DFT results

two-atom system of uncharged Li and Hg in free space, vs. Ecm, classical scattering on the repulsive part of V(r), lowest state found by scalar-relativistic CCSD(T) (remark: not checked against measurements) -> momentum-transfer cross section (at 100 eV) 2.37 Å², momentum-transfer cross section (at 300 eV) 1.25 Å², momentum-transfer cross section (at 1000 eV) 0.555 Å²